Computed values

[GGA-PBEsol] Ba3AuAg3, (100) film, about 11 Å thick (on the ordered crystal's own axes), with Cu for the outermost Ag: work function Φ = 2.4 eV
[MS-PBEl] IrRu [#141], (110) surface plane, 5.4 Å thick film: work function Φ = 4.7 eV
[GGA-PBEsol] CuPY [#187], (11-20) surface plane, 5.8 Å thick film: work function Φ = 3.8 eV
[BEEF-vdW] ZrNiBi [Cmcm], sheet, 1 layer: work function Φ = 4.3 eV
[GGA-PBEsol] BaPb3 [R-3m], (0001) surface, 14.3 Å film: work function Φ = 3.2 eV
[WC] AlAu [#129], (001) surface plane, 21.0 Å thick film: work function Φ = 4.3 eV
[r²SCAN] Ir4NiY5 [#123], (110) surface plane, 9.4 Å thick film: work function Φ = 3.5 eV
[rev-vdW-DF2] Ca2In [#62], (010) surface plane, 10.6 Å thick film: work function Φ = 3.2 eV